{"formula": "CdLi2SiO4", "sg": "Pmn21", "xc": "DFT (r2SCAN)", "ion-clamped dielectric constant (r²SCAN)": 3.05}
{"formula": "Pb2MgTeO6", "sg": "Fm-3m", "xc": "DFT (r2SCAN)", "ion-clamped dielectric constant (r²SCAN)": 5.12}
{"formula": "SnAgCs2Cl5", "sg": "Ima2", "xc": "DFT (r2SCAN)", "ion-clamped dielectric constant (r²SCAN)": 3.11}
{"formula": "Na2CsPS4", "sg": "Pmn21", "xc": "DFT (r2SCAN)", "ion-clamped dielectric constant (r²SCAN)": 3.66}
{"formula": "alpha-PbO", "sg": "P4/nmm", "xc": "DFT (r2SCAN)", "ion-clamped dielectric constant (r²SCAN)": 6.03}
{"formula": "SnTl2Br2F4", "sg": "C2/m", "xc": "DFT (r2SCAN)", "ion-clamped dielectric constant (r²SCAN)": 3.34}
{"formula": "Mo2RbSbO8", "sg": "C2/c", "xc": "DFT (r2SCAN)", "ion-clamped dielectric constant (r²SCAN)": 5.84}
{"formula": "half-Heusler PtScSb", "sg": "F-43m", "xc": "DFT (r2SCAN)", "ion-clamped dielectric constant (r²SCAN)": 14.81}